Computed values

Ta2TeS3 (Imm2, no. 44) by r2SCAN -> bulk modulus 33 GPa
Ca4Fe9O17 (C2) by r2SCAN -> bulk modulus 153 GPa
LaAl5 (P6/mmm, no. 191) by r2SCAN -> bulk modulus 77 GPa
MoO3-II (P21/m, no. 11) by r2SCAN+rVV10 -> bulk modulus 61 GPa